Computed values

Cu2NF (space group P-4m2)
functional: DFT (PBE)
lattice constant a: 2.939 Å
lattice constant c: 5.596 Å

HfTiN2 (space group P4/mmm), phosphorus on the nitrogen site (next to 2 Hf and 4 Ti), 6.25% P substitution
functional: DFT (PBEsol)
lattice constant a: 3.120 Å
lattice constant c: 4.446 Å
mean distance from the doped site to its 6 nearest neighbours: 2.374 Å
change in volume per atom: 3.389 %

Pb3SSe2 (space group C2/m), lithium on the lead site (site 2 of 2), 1 out of 15
functional: DFT (r2SCAN)
lattice constant a: 7.445 Å
lattice constant b: 12.84 Å
lattice constant c: 4.272 Å
mean distance from the doped site to its 6 nearest neighbours: 2.985 Å
change in volume per atom: -2.597 %

MgCdZnTe3 (space group P3m1), boron on the zinc site, 1 out of 4
functional: DFT (r2SCAN)
lattice constant a: 4.480 Å
lattice constant c: 10.97 Å
mean distance from the doped site to its 4 nearest neighbours: 2.446 Å
change in volume per atom: -2.226 %

Hf4TiS10 (space group C2/m)
functional: PBE+D3(BJ)
lattice constant a: 30.77 Å
lattice constant b: 3.559 Å
lattice constant c: 5.712 Å
density: 5.748 g/cm³
mean distance to the nearest neighbour: 2.496 Å
β of the conventional cell: 90.04 °

WMoSe4 (space group P-3m1), antimony on the tungsten site, 1 out of 6
functional: PBE+D3(BJ)
lattice constant a: 3.326 Å
lattice constant c: 25.36 Å
mean distance from the doped site to its 6 nearest neighbours: 2.720 Å
change in volume per atom: 2.425 %

TiTa2NbCo8 (space group P3m1), aluminum on the cobalt site (site 1 of 4), 12.5% Al substitution
functional: DFT (PBEsol)
lattice constant a: 4.755 Å
lattice constant c: 7.588 Å
mean distance from the doped site to its 6 nearest neighbours: 2.371 Å
change in volume per atom: 2.603 %

LaScTa2O8 (space group Cm)
functional: DFT (PBEsol)
lattice constant a: 14.96 Å
lattice constant b: 3.892 Å
lattice constant c: 5.487 Å
density: 7.019 g/cm³
mean distance to the nearest neighbour: 1.981 Å
β of the conventional cell: 93.92 °